Ba3Ga2Ge2 in Immm by PET-OMat-S (machine-learned potential) -> K_0 31 GPa
W2IrCo in P4/mmm, Fe substituting for Co, 1 in 8 by SevenNet-0 (machine-learned potential) -> substitution energy E_sub 0.37 eV
KIrS2 in R-3m, neutral Ir vacancy (VIr), 28-atom cell by AM05 (remark: doubtful: the moment doesn't fit the electron count, so bands are partly filled on this k-mesh) -> cell spin magnetic moment 0.846 Bohr magnetons, maximum spin magnetic moment on a single atom 0.057 Bohr magnetons
MnPt5P in P4/mmm, neutral interstitial P (P_i), 28-atom cell, from the pure elements by vdW-DF2 (remark: doubtful: it includes the strain energy of another functional's geometry) -> ΔE_f 4.33 eV
Ce5Fe2B6 in R-3m by r²SCAN (remark: doubtful: this method may have relaxed the cell to another structure than the given one) -> lattice constant c 20.91 Å
Cs2CaI3Cl in Immm by PET-MAD-S 1.6 (machine-learned potential) -> Hill-averaged shear modulus G_H 6.45 GPa, polycrystalline Young's modulus (Hill) 16.62 GPa, maximum zone-centre phonon frequency ω_max of the modelled cell 257.1 cm^-1, polycrystalline Poisson's ratio ν (Hill average) 0.289, longitudinal wave speed c_L in a polycrystal 2.427 km s⁻¹, polycrystalline transverse sound velocity 1.323 km s⁻¹
BaAg2SnS3Se in P1 by SCAN0 -> computed band gap 2.00 eV
MnSn2 in I4/mcm, Y substitutional on Sn (YSn), 1 in 16 by PBEsol (remark: doubtful) -> substitution energy E_sub -0.72 eV
HfPtAl in P-62m by PBEsol -> a-axis lattice constant 7.087 Å, lattice constant c 3.554 Å
Ca3Ag7Zn2 in R-3m by PBEsol -> elastic modulus C33 112.6 GPa, elastic modulus C44 25.18 GPa, polycrystalline Poisson's ratio ν (Hill average) 0.366, longitudinal wave speed c_L in a polycrystal 3.828 km s⁻¹, polycrystalline transverse sound velocity 1.760 km s⁻¹, Debye temperature (elastic) 217.4 K
Ba2BiNbO6 in C2/m, Sb substitutional on Bi (SbBi), 1 in 4 by PBEsol (remark: doubtful: the cell isn't fully relaxed) -> substitution energy E_sub -0.03 eV
BaAgInP2 in C2/m, (100) surface, 12.9 Å film by vdW-DF-C09 -> electron affinity 3.25 eV
Np in P4/nmm by LDA+SOC -> computed band gap 0.00 eV [observed: band gap 0 eV (β, metallic, no gap)]
MgHfZrIn in Pmmm by HSE06 -> mean atomic volume 21.6 A^3/atom
MgCd5Te6 in P-4m2, Se substitutional on Te (SeTe) (site 1 of 3), 1 in 12 by DD-PBE0 -> computed largest gap near E_F 1.616 eV, computed HOMO-LUMO energy gap ΔE_HL 1.616 eV
L12 TiAl3 in Pm-3m, Sn substitutional on Al (SnAl), 1 in 24 by LDA -> D(E) averaged from about 0.4 eV below to about 0.4 eV above E_F 0.575 states/eV per atom